DFT results

- K6H2ClF3 [Cm]: DFT-r2SCAN elastic Debye temperature 296.9 K
- HfBaAs2O8 [P-3m1]: DFT-PBEsol elastic Debye temperature 351.1 K
- GaPtLaSi [Cmcm]: DFT-r2SCAN elastic Debye temperature 310.8 K
- ordered Cd0.6Zn0.4S0.2Te0.8 [Cm]: DFT-PBEsol elastic Debye temperature 193.2 K
- AgPd2Ba2 [C2/c]: DFT-r2SCAN elastic Debye temperature 168.4 K
- PtNiSi4 [P21212]: DFT-HSE06 elastic Debye temperature 433.7 K
- BiCsS2 [R3m]: DFT-PBEsol elastic Debye temperature 204.8 K
- CrZrSb [Pnma]: DFT-r2SCAN elastic Debye temperature 332.2 K